Simulation summary

crystal	system	theory	remark	nuclear quadrupole coupling constant C_Q of ⁶⁷Zn [MHz]	electric field gradient asymmetry parameter
non-crystalline InGaZnO$_{4}$	Zn atom (bonded to 4 O at 1.92 to 2.12 Å), no defects, quench #4	DFT (r2SCAN)	such values missed their lab check; a learned potential made the glass	27.3	0.43